First-principles data

[DFT-r2SCAN] Cu (Fm3̄m, No. 225), interstitial-substitutional B-P pair (P on the Cu site), 108-site supercell (remark: not checked against measurements; the lone B has another site of nearly the same energy; only an order of magnitude, with no vibrational entropy): base-10 logarithm of the mass-action constant for pair formation at 100 °C (dilute solution, concentrations per host atom) = 6.7, base-10 logarithm of the mass-action constant for pair formation at 400 °C (dilute solution, concentrations per host atom) = 4.0